Calculated properties

With r²SCAN, we obtain for rhombohedral CuPtCo3 (space group R3m) (at 2.5 GPa) a cell length a of 2.587 Å, a unit cell dimension c of 31.18 Å, a density of 12.01 g cm⁻³, an average nearest-neighbor distance ⟨d_NN⟩ of 2.489 Å, a min. Cu–1NN distance of 2.527 Å and a longest Cu–X distance (X = first-shell neighbor) of 2.587 Å.
With HSE06+D3(BJ), we obtain for monoclinic C4H3Cl2NS (space group P2_1/c) (at 1.5 GPa) (remark: without LO-TO splitting) a top zone-centre optical mode of 3274 cm⁻¹.
With MACE-MPA-0+D3(BJ) (machine-learned potential), we obtain for trigonal SnSc2MgO6 (space group P-3m1) a bulk elastic modulus of 92 GPa.
With LAK, we obtain for tetragonal HfZrO4 (HZO) (space group P4/nmm) (remark: doubtful) a directionally averaged hole effective mass (harmonic mean) of 0.723 m_e.
Calculations on tetragonal Ga4Fe3Mn (space group P4/mmm) with vdW-DF-cx+SOC yield a magnetization M of 0.44 μB/atom.
With r2SCAN+D3(BJ), we obtain for monoclinic C4H6N2Se3 (space group P2_1/c) an atomic volume of 13.3 Å³/atom.
Calculations on tetragonal Li5PTe (space group P4/mmm) (lattice fixed to that of Li5PSe) with DFT-LDA yield a bulk elastic modulus of 59 GPa.
Calculations on monoclinic I2Br (space group C2) (uniaxial ε_[100] = +1%, ε_⊥ = 0) with GLLB-SC yield a computed minimum direct energy gap of 2.464 eV.
With HSE, we obtain for tetragonal Al2MoTi3 (space group P4/mmm) (at 6 GPa) a computed E_g of 0.00 eV.
With GGA-PBEsol, we obtain for orthorhombic NbLu3O7 (space group Cmcm) an atomic volume of 12.3 Å³/atom.
With MS2, we obtain for monoclinic HgSnPb2S4 (space group P2/m) (lattice fixed to that of Pb2SnHgSe4) a DOS near E_F (about ±0.2 eV) of 0.083 states/eV per atom.
With r²SCAN, we obtain for tetragonal Cu2BaS2 (space group I4/mmm) (+1.8% shear deformation between [001] and [100]) (remark: doubtful: the differences between the cells may be largely numerical noise or rounding) a min. optical phonon freq. at Γ (imag. as negative) of 72.70 cm⁻¹.